Calculated properties

At the r²SCAN level, TaGe₂ (tantalum digermanide) [P4/nmm, no. 129] shows an electrons per atom (filled shells, Ta 5d) of 4.1, a band centre from the Fermi level (filled shells, Ta 5d) of -2.23 eV, an electrons per atom (filled shells, Ge 4s) of 1.3, a band centre from the Fermi level (filled shells, Ge 4s) of -8.54 eV, an electrons per atom (filled shells, Ge 4p) of 2.8 and a band centre from the Fermi level (filled shells, Ge 4p) of -3.36 eV.